First-principles data

HISS gives the (11-20) facet of Ag2 Ca1 S2 in P-3m1 (8.3 Å film) an ionization potential of 5.49 eV. DFT-PBEsol gives the (101) surface of Au2ZnAt4 in I-42m (11.4 Å film) an ionization potential of 5.13 eV. sX-LDA predicts that the (010) facet of Ir1 P1 Sb1 in P21/c (12.3 Å film) has an ionization potential of 5.16 eV. DFT-PBEsol gives the (001) facet of Mg1 Na1 O2 Rb1 in C2/c (9.3 Å film) an ionization potential of 3.52 eV. DFT (r2SCAN) gives the (001) facet of Ge1 Si1 Sn2 in P21/m (14.0 Å film, hydrogen-capped) an ionization potential of 4.59 eV. HISS gives the (010) facet of F1 Lu1 O3 Se1 in P21/m (13.8 Å film) an ionization potential of 8.15 eV. r2SCAN+D3(BJ) predicts that an isolated sheet of I4 Li1 Sc1 in C2/m (2 layers) has an ionization potential of 6.40 eV. hybrid DFT (HSE06) predicts that neutral Pb on the Ge site (PbGe) in a sheet of Br6 Ge2 Pb1 (27-atom cell) has an ionization potential of 7.11 eV. hybrid DFT (HSE06) gives the (001) facet of SrCrO4 (strontium chromate(VI)) in I41/a (6.1 Å film) an ionization potential of 8.10 eV. DFT-PBEsol gives the (100) facet of melilite-type Ba2CuGe2O7 (4.2 Å film) an ionization potential of 4.64 eV. hybrid DFT (HSE06) predicts that the (010) facet of imiterite (Ag2HgS2) in P21/c (11.8 Å film) has an ionization potential of 5.99 eV. HISS gives the (100) facet of Ag1 Au1 H6 Rb2 in I4/mmm (8.7 Å film) an ionization potential of 5.62 eV. r2SCAN+D3(BJ) predicts that an isolated sheet of S3 Sb1 Sc1 in P21/m (1 layer) has an ionization potential of 5.80 eV. HISS gives a sheet of Pt3NiO8 an ionization potential of 9.43 eV. HSE06+D3 predicts that an isolated sheet of Bi2 Po2 S1 in R-3m (2 layers) has an ionization potential of 5.07 eV. sX-LDA gives the (110) facet of Ca1 Na1 P1 in F-43m (14.2 Å film) an ionization potential of 4.16 eV. r2SCAN+D3(BJ)-ATM+SOC gives the (110) surface of La3NPBi in P21/m (7.7 Å film) an ionization potential of 3.33 eV. BEEF-vdW predicts that the (100) facet of Ge1 O4 Sn1 in Pmmm (7.6 Å film) has an ionization potential of 6.77 eV. DFT (r2SCAN) predicts that the (010) surface of BeHg5Te6 in Cm (13.5 Å film) has an ionization potential of 5.13 eV. MS-PBEl predicts that the (110) facet of Ge2 Si3 in C2/c (9.3 Å film, hydrogen-capped) has an ionization potential of 4.88 eV. vdW-DF-C09 predicts that an isolated sheet of Mo1 Re1 S4 in Cm (2 layers) has an ionization potential of 4.87 eV. hybrid DFT (HSE06) predicts that the (010) surface of SbAlTe3 in P21/m (6.1 Å film) has an ionization potential of 5.77 eV. DFT-PBEsol predicts that the (001) facet of ReO3-type calcium zirconium hexafluoride (8.5 Å film) has an ionization potential of 9.73 eV. HISS gives the (010) facet of Cu2 Ge1 O3 in Cc (5.3 Å film) an ionization potential of 7.09 eV.